First-principles data

According to r2SCAN+rVV10, the etch step (*Ge)(*GeH)GeBr2 → the surface without it + GeBr2(g) (GeBr2 leaving; once the site has reacted with 1 HBr) on Ge(110) with a single hydrogen atom chemisorbed on each first-layer germanium atom (supercell cross-section 1.36 nm²) (remark: its k-points omit Γ, so the gap may be too wide) has a pre-reaction highest occupied energy level of the slab with respect to vacuum of -5.38 eV, a slab LUMO energy vs. vacuum before the reaction step of -3.95 eV, a slab HOMO energy vs. vacuum after reaction, with any gas-phase product removed of -5.02 eV and a lowest unoccupied eigenvalue of the reacted slab, referenced to the vacuum level, with no gas-phase products present of -3.61 eV.
According to harmonic transition-state theory on rev-vdW-DF2, the reaction NH3* → NH2* + H* on Mo(321) precovered with 9.0 CO per nm² (1.11 nm² cell) (remark: this method missed its lab check on clean surfaces' barriers; the layer has a lower arrangement that the search missed; the search may have missed a lower arrangement of the layer) has a base-10 logarithm of the forward reaction rate constant in s⁻¹ at 200 °C of 1.0, a base-10 logarithm of the forward reaction rate constant in s⁻¹ at 300 °C of 3.0 and a base-10 logarithm of the forward reaction rate constant in s⁻¹ at 400 °C of 4.4.
According to r²SCAN, vacancy-compensated In-doped Pca2₁ HfO₂, In on 6.25% of cation sites and vacancies on 1.56% of O sites ((111) thin film, in-plane biaxial strain -2%, one Hf₃₀In₂O₆₃ quasirandom supercell, homogeneous ferroelectric switching along the polar/spacer layer-exchange path) (remark: the same calculation in r2SCAN+rVV10 missed its lab check; real films switch at far lower fields) has a forward-switching intrinsic E_c, from the steepest gradient of the energy–polarization path of 10.9 MV/cm and an intrinsic switching field from the maximum slope of the energy path, backward of 8.6 MV/cm.
According to r2SCAN+rVV10, the etch step *GaF2 + HF(g) → *GaF2-F + H (on 1 As), where F is shared with Ga (HF splitting its H-F bond; once the site has reacted with 2 HF) on bare (110) surface of GaAs (supercell cross-section 1.35 nm²) (remark: not checked against measurements; a barrierless path may exist; the molecule first splits at other atoms) has an activation energy relative to an intermediate of 0.48 eV, an E_TS (relative to separated reactants) of -0.50 eV and a reverse barrier from an intermediate of 0.53 eV.
At the ωB97M-V//ωB97X-D3(BJ) level, an intermediate species in the vapor-phase ligand exchange of ReF₆ with TiCl₄ producing ReClF₅ and TiCl₃F (doublet (S = 1/2), with the breaking bond not yet broken and the forming bond already formed) (remark: not checked against measurements; strong spin-orbit coupling is left out) shows a relative enthalpy ΔH at 298 K (isolated reactants taken as zero) of 41.6 kJ mol⁻¹.
At the rev-vdW-DF2 level, the surface dissociation step PH₃* + * → PH₂* + H* on Co/Si-terminated CoSi₂(110) (remark: this method missed its lab check) shows an activation energy (E_a) relative to the adsorbed reactant state of 0.79 eV and an apparent activation barrier, referenced to the gas-phase reactant of -0.59 eV.
According to r2SCAN+rVV10, the etch step (*O)ZrF3 + H2O(g) → *OH + ZrF3(OH)(g) (H2O breaking the last Zr-O back bond; once the site has reacted with 2 HF; Zr in place of the reacting Si atom; the site also has a dative bond to *OH) on (101)-oriented α-cristobalite SiO₂ with 4.9 single surface silanol groups per square nanometer (supercell cross-section 1.63 nm²) has a pre-reaction highest occupied energy level of the slab with respect to vacuum of -8.51 eV, a slab LUMO energy vs. vacuum before the reaction step of -2.16 eV, a slab HOMO energy vs. vacuum after reaction, with any gas-phase product removed of -7.87 eV and a lowest unoccupied eigenvalue of the reacted slab, referenced to the vacuum level, with no gas-phase products present of -1.40 eV.
According to r2SCAN+rVV10, the band of the Hf-Cl stretch of Cl bonded to Hf (the higher in wavenumber of 2 such; one mode per cell) at the reacting site after the step N-H* + HfCl4 → N-HfCl3* + HCl on aminated monoclinic HfO₂(001) with 3.8 bridging NH₂ and 3.8 bridging OH per nm² (supercell cross-section 1.1 nm²) (remark: not checked against measurements; the product may have lower forms) has a per-cell infrared absorption intensity for light polarized normal to the surface of 20 km/mol.
According to GGA-PBEsol, Hf₀.₅Zr₀.₅O₂ (polar orthorhombic, No. 29) doped with Zn and W on 6.25% and 6.25% of the cation sites respectively (0 GPa, one Hf₁₄Zr₁₄Zn₂W₂O₆₄ quasirandom supercell, spatially uniform +P to −P switching, cross-plane oxygen motion through Pbcm) (remark: the same calculation in r2SCAN+rVV10 missed its lab check; real films switch at far lower fields) has a forward-switching intrinsic E_c, from the steepest gradient of the energy–polarization path of 15.7 MV/cm and an intrinsic switching field from the maximum slope of the energy path, backward of 14.6 MV/cm.
At the HSE06 on r2SCAN geometries level, an O atom (bonded to 1 In, 1 Ga and 1 Zn; 4.00 Å from the defect) at an O vacancy holding two H (charge 0; as two H on metals; the missing O was bonded to 1 Ga and 3 Zn; nearest metals Ga at 1.6 Å, Zn at 2.1 Å, Zn at 2.2 Å, Zn at 2.7 Å and Zn at 3.4 Å) in amorphous In-Ga-Zn oxide (In:Ga:Zn = 1:3:6) (remark: such values missed their lab check; a learned potential made the glass) shows a ¹⁷O NMR quadrupolar coupling parameter C_Q of 4.18 MHz.
According to r²SCAN, a complex of a tin substitutional on indium and hydrogen at an interstitial site in CuAu-I ordered In₀.₅Ga₀.₅As (In and Ga in alternate (001) planes (the real alloy is mostly random), charge 0, Cs symmetry, local vibrational mode: the 2nd highest of 3, a bend or wag of H across its bond to Sn) has a harmonic frequency of 748 cm-1, a harmonic vibrational frequency (64-site supercell, single k-point) of 756 cm-1 and a harmonic frequency with the defect's H replaced by D of 532 cm-1.
According to r2SCAN+rVV10 with HSE06 band edges, a germanium substitutional on tellurium in monoclinic BiSbTe₃ (P2/m, #10) (ordered alloy, 2n site, 1 Sb + 2 Bi nearest neighbours at a mean 3.04 Å, elemental reservoirs) (remark: an unsure finite-size correction; not checked against measurements) has a formation energy ΔE_f with the Fermi level at the center of the bandgap of 1.43 eV and a preferred defect charge q with the electron chemical potential at mid-gap of -2 e.
According to r2SCAN+rVV10, a surface Si atom (bonded to 4 Ni and Si, and to Ti of the adsorbate; 0.2 Å above the adsorbate-free surface's top heavy atom) beside intact adsorbed Ti(OiPr)4 on bare NiSi(010), in the setting Pnma, whose b is the shortest axis (coverage 0.44 per nm²) (remark: the thin slab distorts; the surface is metastable, as it has a lower form; partly dissociated, with a bond stretched by over 18%) has a minimum Si–Ni bond length of 2.27 angstrom, a longest Si-Ni bond distance of 2.45 angstrom, a Si–Si bond length of 2.48 angstrom and a substrate–adsorbate bond distance d(Si–Ti) of 2.63 angstrom.
According to PBEsol on HSE06 geometries, a complex of a fluorine substitutional on oxygen and a missing hafnium atom in tetragonal HfSiO₄ (hafnium silicate) (I4₁/amd, #141) (charge 0, spin 1/2, about C1 symmetry, nucleus: O with 1 Si at 1.61 Å and 2 Hf at 2.13 to 2.27 Å, 2.73 Å from the atom with the most spin) (remark: this charge is never the stable one; the sign means little, as η is near 1) has a ¹⁷O C_Q of -2.20 MHz.
According to r2SCAN on HSE06 geometries, a complex of a beryllium substitutional on gallium and a hafnium substitutional on gallium in β-gallium oxide (charge +1, spin 1/2, on the Ga site with 4 O at a mean 1.84 Å and the Ga site with 6 O at a mean 2.00 Å, about C1 symmetry, nucleus: Ga with 6 O at 1.91 to 2.11 Å, 2.11 Å from the atom with the most spin) has a nuclear quadrupole coupling constant (NQCC) of gallium-69 of 21.1 MHz and a site spin magnetisation (Voronoi-cell integration) of -0.007 electrons.
At the PW6B95-D3(BJ)//ωB97X-D3(BJ) level, IrF₆ + Al(N(CH₃)₂)3 → Ir(N(CH₃)₂)F₅ + Al(N(CH₃)₂)2F (ligand exchange, gas phase) (remark: not checked against measurements; spin-contaminated; strong spin-orbit coupling is left out) shows a molar reaction enthalpy Δ_rH at T = 298 K of -289.1 kJ mol⁻¹.
At the r²SCAN level, the recoil ejection of Si(OH)2 from the surface of Si₀.₅Ge₀.₅(100)-(2×1):H, one H per dimer atom, with an added O areal density of 13.1 nm⁻² (1.22 nm² cell, 0 K, initial velocity along the outward normal given to the whole Si(OH)₂ unit, which is anchored by 2 Si-O bonds and whose Si sits 1.80 Å below the top atom) (remark: Bader's method divides the host's own bonds unreliably) shows a Bader charge on the kicked Si atom before the kick of 3.22 e.
According to GGA-PBEsol, antipolar orthorhombic (Pbca) ZrO₂ doped with 6.25 cat.% Ce (coherent with the (111) plane of the polar phase at +1% biaxial strain, in its own most stable orientation, one SQS supercell (Zr₃₀Ce₂O₆₄)) (remark: not checked against measurements) has a ΔE vs. polar Pca21 film of -4.7 meV per formula unit.
At the r²SCAN level, the Σ7 (21-30)[0001] symmetric tilt grain boundary in hcp Ru (0 K tensile test normal to the GB at fixed cross section, bicrystal model with 54 sites, 4.3 Å smallest width and 12 Å GB spacing, plane waves up to 450 eV, elongation relative to the clean bicrystal, tension positive) (remark: not fully relaxed) shows an axial stress at an applied strain of 13.5% of 19.9 GPa and an axial stress at an applied strain of 15% of 20.0 GPa.
At the HSE level, Ge on Si's site next to Pt on Si's site in diamond cubic Si (Fd-3m) (net spin 0 μB at charge +2 and 1 μB at charge +1) (remark: the pair isn't bound at some charges; such values missed their lab check) shows a relaxation energy in charge state +2, from the equilibrium geometry of charge state +1 of 0.13 eV, an electron–phonon coupling strength (Huang–Rhys factor) in charge state +2, from the geometry of charge state +1 of 8.9, a ħΩ (charge +2, +2/+1 configuration coordinate) of 15 meV, a relaxation energy in charge state +1, from the equilibrium geometry of charge state +2 of 0.14 eV, an electron–phonon coupling strength (Huang–Rhys factor) in charge state +1, from the geometry of charge state +2 of 9.5 and a ħΩ (charge +1, +2/+1 configuration coordinate) of 15 meV.
At the LAK with a full core hole on r2SCAN geometries level, an O atom (neighbours Ga at 1.90 Å (which has 4 O), Ga at 1.91 Å (4 O), Zn at 1.95 Å (4 O), Zn at 2.27 Å (4 O); 1.59 Å from the defect) at an O vacancy (charge +2; the missing O was bonded to 1 In, 1 Ga and 2 Zn; nearest metals Zn at 2.1 Å, Zn at 2.3 Å, Ga at 2.3 Å, In at 2.6 Å and Ga at 2.9 Å) in amorphous 1:1:4 indium-gallium-zinc oxide (broadened by 1 eV, energy scale aligned to the experimental peak of ZnO) (remark: not checked against measurements; a learned potential made the glass) shows a maximum cross-section σ_max of the 1st of 3 O K-edge absorption peaks of 1.40 Mb, an absolute height of the 2nd of 3 peaks in the oxygen K-edge absorption spectrum of 0.96 Mb and an O K-edge XANES peak cross-section (peak 3 of 3) of 0.38 Mb.
According to r2SCAN+rVV10, a free-standing slab model of the anatase (I41/amd) TiO₂ (101) surface containing 6 cation layers ((2×1) slab cell, clean, 2 Gd-for-Ti substitution and 1 V_O per 39 Å² surface unit cell, dopants in the surface cation plane) (remark: not checked against measurements) has a ⟨ECoN⟩ of Gd of 4.9, an average Gd bond length of 2.253 angstrom, an average atoms-in-molecules (AIM) charge on gadolinium of 2.12 e, a shortest Gd–Gd distance of 3.77 angstrom, a smallest separation between gadolinium and a vacant oxygen site of 0.57 angstrom and an average change in host bond vectors far from the dopant sites of 0.02 angstrom.
At the r²SCAN level, an unsupported nanowire of diameter 1.05 nm with its axis along [110], made of cubic HfN (hafnium nitride) (Fm-3m, #225) (wire stoichiometry Hf₁₂N₁₂, 24 atoms in the 1D unit cell) (remark: magnetic here, unlike the bulk, perhaps spuriously) shows a highest atom-resolved magnetic moment of 0.46 μB, a lowest site magnetic moment (largest moment taken as positive) of -0.15 μB and a summed site magnetic moments Σm_i per 24-atom cell of 0.63 μB.
At the HSE level, a complex of a fluorine substitutional on oxygen and a hafnium substitutional on aluminum in alpha-alumina (charge +1, spin 1/2, about C1 symmetry, nucleus: O with 4 Al at 1.83 to 2.01 Å, 3.48 Å from the atom with the most spin) shows a p contribution to the site's PAW-sphere spin magnetisation of 0.006 electrons.
According to r2SCAN-D4/SMD//B3LYP-D4, aqueous-phase rupture of the Si–O linkage by the HF₂⁻ ion in aluminum silicate modeled as the cluster Si(OH)₃-OAl(OH)₂(H₂O) (associative attack at 1 molar etchant, with 3 more water molecules included explicitly) (remark: this method missed its lab check; includes the metal's uptake of water; the metal may hold too few waters; forms with a further bridge, which can be much lower, were left out) has a Gibbs energy change ΔG for forming the prereaction complex from the separated reactants at 25 °C of -40.9 kJ mol⁻¹, a Gibbs energy of activation Δ‡G for TS1 measured from the isolated reactants (formation of the Si-F bond, 25 °C) of 7.6 kJ mol⁻¹ and a free energy of intermediate 1 (adduct) at 25 °C with respect to the separated reactants of 5.7 kJ mol⁻¹.
According to HSE, a Hf atom (bonded to 6 O at 1.98 to 2.36 Å; 3.7 Å into the amorphous HfO2 from the SiO2/HfO2 interface nearest the channel's lower face) in a stack of HfO₂/SiO₂ on (001) Si₀.₅Ge₀.₅ coherently strained to silicon (remark: one small model of the interface; the alloy is an ordered stand-in) has an IAO atomic charge of hafnium in the electronic ground state of 1.56 e.
According to LAK with a full core hole on r2SCAN geometries, an O atom (neighbours Ga at 1.84 Å (which has 4 O), Zn at 1.99 Å (5 O), Zn at 2.05 Å (4 O), Zn at 2.11 Å (4 O)) in a-Ga-Zn-O (cation ratio Ga:Zn = 1:1) (defect-free, melt-quenched sample 7, broadened by 1 eV, energy scale aligned to the experimental peak of ZnO) (remark: such values missed their lab check; a learned potential made the glass) has an O K-edge absorption threshold (taken at a cross-section of 0.25 Mb) of 532.23 eV, an O K-edge XAS intensity-weighted average energy (IWAE, 528–548 eV) of 538.69 eV, an O K-edge XANES peak energy (peak 1 of 3) of 535.3 eV, an energy of the 2nd of 3 maxima in the oxygen K-edge X-ray absorption spectrum of 542.1 eV and an O K-edge absorption peak energy (3rd of 3 peaks) of 546.2 eV.
At the r2SCAN molecular dynamics level, the recoil ejection of W from the surface of tungsten (110) (clean starting surface, added hydrogen coverage 7.1 nm⁻²) (W given momentum along the outward surface normal, 10 W-W and 3 W-H bonds to the rest of the surface, Δz = 1.07 Å below the highest atom, 0.85 nm² cell, 0 K) (remark: this method missed its lab check on differences between elements' cohesive energies; the free atom's calculated spin isn't the real one's; it probably has to squeeze past another atom; from the kinematics of one elastic head-on hit from behind, so not a sputtering threshold) shows a lowest helium ion kinetic energy that can impart the threshold recoil of 131 eV, a lowest neon ion kinetic energy that can impart the threshold recoil of 30.6 eV, a lowest argon ion kinetic energy that can impart the threshold recoil of 18.6 eV, a lowest krypton ion kinetic energy that can impart the threshold recoil of 12.7 eV, a lowest xenon ion kinetic energy that can impart the threshold recoil of 11.2 eV and an incident e⁻ energy at the onset of ejection by direct momentum transfer of 582 keV.
At the HSE level, a cadmium substitutional on zirconium in monoclinic zirconia (spin-polarized, total moment 0 μB at charge state 0 and 1 μB at charge state -1) (remark: a lower electronic state was found; one charge is never the lowest (negative U); from an extrapolated curve; such values missed their lab check) shows a relaxation energy in charge state -1, from the equilibrium geometry of charge state 0 of 4.10 eV.
According to rev-vdW-DF2, the reaction Ni(iPr-amd)2* + H* → Ni(iPr-amd)* + HiPr-amd* on Si-terminated NiSi2(111) (HiPr-amd: N,N'-diisopropylacetamidine, iPr-amd: N,N'-diisopropylacetamidinate) (remark: this method puts whole depositions too far uphill) has a reaction energy with each species adsorbed separately of -1.70 eV.
According to PBEsol on r2SCAN geometries, Mo migration by the vacancy mechanism in Mo3Si (Pm-3n) (self-diffusion, rich limits set by the pure elements or spontaneous vacancies, ignoring other compounds) (remark: the same calculation in r2SCAN missed its lab check; an upper bound; diffusion in real samples may be far faster) has a Mo-rich activation energy for diffusion via equilibrium vacancies of 5.53 eV and a Si-rich activation energy for diffusion via equilibrium vacancies of 5.03 eV.
According to HISS, H_i near HfO₂/Ga-terminated GaAs(001) (2.5 Å into the GaAs from interface 2, the lower cation-terminated (001) face of GaAs against HfO2, bonded to 1 As at charge +1, bonded to 1 Ga at charge -1, Fermi level at the VBM of GaAs, against H2 molecules) (remark: one site in one model; not checked against measurements) has an E_f (q = +1) of 0.41 eV, an E_f (q = 0) of 1.81 eV and an E_f (q = -1) of 2.30 eV.